PET-MAD-S 1.6 (machine-learned potential) predicts that ZnCaGe (P4/nmm, No. 129) has a cell volume per atom of 21 Å^3/atom.